DFT results

La₂Rh₅Zn₂Bi (space group No. 127) by r²SCAN → colour parameter L* 77, CIE 1976 a* coordinate -1, b* (CIELAB color) 4, chroma in the CIE L*a*b* colour space 4